Simulation summary

Task: estimate the r2SCAN result for a Si substitutional on In (site 3 of 3) in Pt₃In₂ (P6₃/mmc, #194) (on 1 of 16 sublattice sites).
Answer: density of states N(E) averaged over approximately E_F ± 0.4 eV 0.214 states/eV per atom

Task: estimate the HSE06 result for RhCu₅Al₆ (Cmmm, #65) (remark: doubtful: it includes the strain energy of another functional's geometry).
Answer: ΔE_f -0.42 eV/atom

Q: What does r2SCAN+D4 give for hexagonal Ga₂S₃ (P6₁, #169) (remark: doubtful: it includes the strain energy of another functional's geometry)?
A: The ΔE_f is -0.88 eV/atom.
As measured, Ga2S3 (Cc) has a formation enthalpy of -122.8 kcal/mol (298 K).

Q: What does r2SCAN+SOC give for HfPt₉Zn₂ (P4/mmm, #123)?
A: The density of states N(E) averaged over approximately E_F ± 0.4 eV is 0.661 states/eV per atom.